formula, case, method, remark, result
Al2O3/GaAs(001) stack (As-terminated substrate), "As dangling bond (backed by two Ga) (charge -1; 0.5 Å into the GaAs from the interface; nearest its centre are As at 0.0 Å, Ga at 2.4 Å and Ga at 2.5 Å) in a stack", PBEsol on HSE06 geometries, atoms' shifts narrowly missed their lab check; one small model of the interface, defect-induced initial-state Al 2p core-level shift for one atom 3.5 Å from the defect center -0.24 eV; defect-induced initial-state O 1s core-level shift for one atom 3.6 Å from the defect center -0.38 eV; defect-induced initial-state Al 2p core-level shift for one atom 3.7 Å from the defect center -0.33 eV; defect-induced initial-state As 3d core-level shift for one atom 3.8 Å from the defect center -0.26 eV; defect-induced initial-state O 1s core-level shift for one atom 3.8 Å from the defect center -0.27 eV; defect-induced initial-state Al 2p core-level shift for one atom 3.9 Å from the defect center -0.40 eV
amorphous In3GaZn2O8 capped with amorphous Al2O3, "O vacancy with added N (charge -1; 0.1 Å into the amorphous In3GaZn2O8 from the interface; nearest its centre are N at 0.0 Å, Al at 1.8 Å and Ga at 1.9 Å) in a stack", PBEsol on HSE06 geometries, atoms' shifts narrowly missed their lab check; one small model of the interface, "defect-induced initial-state Al 2p core-level shift for one atom 1.8 Å from the defect center -0.48 eV; defect-induced initial-state Ga 2p core-level shift for one atom 1.9 Å from the defect center -0.32 eV; defect-induced initial-state In 3d core-level shift for one atom 2.1 Å from the defect center -0.47 eV; defect-induced initial-state Al 2p core-level shift for one atom 2.4 Å from the defect center 0.23 eV; defect-induced O 1s XPS binding energy shift in the initial-state approximation for the one atom of the lower-valued of 2 types located 2.7 Å from the center of the defect -0.44 eV; defect-induced O 1s core-level binding energy shift (initial-state approximation, single atom at 2.7 Å from the defect centre, higher-valued of 2 groups there) -0.24 eV"